DFT results

## CuI3 (P-1), neutral I-on-Cu antisite, 32-atom cell
DFT-PBEsol results
density of states N(E) averaged over approximately EF ± 0.4 eV: 0.537 states/eV per atom

## WAu9Sn2 (P1), close pair
HISS results
density of states N(E) averaged over approximately EF ± 0.4 eV: 0.302 states/eV per atom

## Ti2As (P31m), neutral titanium monovacancy (12-fold site), 54-atom cell
r2SCAN+D3(BJ) results
density of states N(E) averaged over approximately EF ± 0.4 eV: 0.720 states/eV per atom

## ZnTa2BrCl5 (Cm)
vdW-DF2 results
remark: doubtful: the average over energy may be far from the value at the Fermi level itself, and can even change the other way
density of states N(E) averaged over approximately EF ± 0.4 eV: 0.313 states/eV per atom